A (010) slab of Ti<sub>2</sub>TaAl<sub>3</sub> (No. 65) (5.9 Å thick film) was studied in PBEsol, where its E<sub>vac</sub> − E<sub>F</sub> equals 4.1 eV.

Within MS1, a (100) slab of TiNiGeSi (No. 31) (7.7 Å thick film) (remark: doubtful: it includes the strain energy of another functional's geometry) is found to have a specific surface energy of 1.3 J m⁻².

BST 50/50 (BaSrTi<sub>2</sub>O<sub>6</sub>) (No. 160) was studied in mBJ, where its conduction-band effective mass equals 1.53 m₀.

Within r2SCAN, Rh3Cu2Ag2 (Cmcm) is found to have an E<sub>f</sub> of 0.2 eV atom⁻¹.

PtAgGa2 (Pmc21) was studied in SevenNet-l3i5 (machine-learned potential), where its E<sub>f</sub> equals -0.4 eV atom⁻¹.

Pt<sub>2</sub>Cu (No. 141) was studied in MACE-MPA-0 (machine-learned potential), where its mean atomic volume equals 16 A^3/atom.

Within r2SCAN, a (100) slab of SrAgVTe<sub>3</sub> (No. 11) (7.6 Å thick film) is found to have a specific surface energy of 0.5 J m⁻².

Within HSE06, a (11-20) slab of Sc<sub>2</sub>PBi (No. 166) (3.8 Å thick film) (remark: doubtful: this k-mesh is coarse for a metal) is found to have an ionization energy of 4.9 eV.

Within optPBE-vdW, Y substituting for Hf (site 1 of 2) in BaSr2Hf3O9 (P4/mmm) (1 in 6) (remark: doubtful) is found to have a total magnetic moment per cell of 0.323 μB and a largest atomic spin magnetic moment of 0.029 μB.

The (001) surface of YIrGa (Pnma) (7.7 Å film) was studied in HSE03, where its E<sub>vac</sub> − E<sub>F</sub> equals 2.9 eV.

Within PBEsol, Hf substituting for Ca in CaWO4 (I41/a) (10% Hf) is found to have a calculated max. energy gap near E<sub>F</sub> of 3.779 eV and a calculated HOMO-LUMO energy gap ΔE<sub>HL</sub> of 0.063 eV.

Within PBEsol+SOC, Cs<sub>2</sub>MgMnF<sub>6</sub> (No. 123) is found to have a magnetic moment per atom of 0.5 μ_B/atom.

A (001) slab of YGeBi (No. 63) (6.2 Å thick film) was studied in HISS (remark: doubtful), where its E<sub>vac</sub> − E<sub>F</sub> equals 4.3 eV.

Ag<sub>4</sub>Al (No. 87) was studied in SevenNet-l3i5 (machine-learned potential), where its frequency of the lowest Γ-point optical mode (negative values denote imaginary frequencies) equals 66.49 cm-1.

Within AM05, a neutral Rh vacancy (site 3 of 3) in Ta2Rh5Ni (Pbam) (32-atom cell) is found to have a DOS within ~0.4 eV of E<sub>F</sub> of 0.686 states/eV per atom.

Ru incorporated on the Cd sublattice (Ru<sub>Cd</sub>) in cadmium carbodiimide (CdCN<sub>2</sub>) (No. 166) (sublattice concentration 1/8) was studied in TPSSh, where its calculated max. energy gap near E<sub>F</sub> equals 1.969 eV and its calculated HOMO-LUMO energy gap ΔE<sub>HL</sub> equals 1.969 eV.

A (010) surface slab of MnCr<sub>2</sub>TaO<sub>8</sub> (roughly 10 angstroms thick, using the ordered phase's crystallographic axes, outermost oxygen atoms replaced by sulfur) was studied in PBEsol, where its calculated E<sub>gap</sub> equals 0.0 eV.

A (11-20) slab of NiCuAl<sub>3</sub> (No. 160) (8.3 Å thick film) was studied in PBEsol, where its specific surface energy equals 1.5 J m⁻².

CuRe<sub>2</sub>Co<sub>3</sub>Si<sub>3</sub> (No. 38) was studied in PBEsol, where its E<sub>f</sub> equals -0.3 eV atom⁻¹.

Within r2SCAN, AgHg<sub>2</sub>InSe<sub>3</sub>S (No. 8) is found to have an average distance from S to its 4 nearest neighbors of 2.549 Å and an average distance from Se to its 4 nearest neighbors of 2.658 Å.

Within BEEF-vdW, a neutral Li interstitial in Sb3AsTe3 (C2/m) (42-atom cell) is found to have a DOS within ~0.4 eV of E<sub>F</sub> of 0.351 states/eV per atom.

Within r2SCAN+SOC, Cd incorporated on the Pd sublattice (Cd<sub>Pd</sub>) in TiPt<sub>9</sub>Pd<sub>2</sub> (No. 123) (sublattice concentration 1/4) is found to have a DOS within ~0.4 eV of E<sub>F</sub> of 0.931 states/eV per atom.

The (11-20) surface of CdZn2STe2 (P3m1) (6.4 Å film) was studied in SevenNet-0 (machine-learned potential), where its specific surface energy equals 0.2 J m⁻².

Within HSE06, a (11-20) slab of CaLaPt<sub>4</sub>In<sub>2</sub> (No. 187) (6.9 Å thick film) is found to have a calculated E<sub>gap</sub> of 0.0 eV.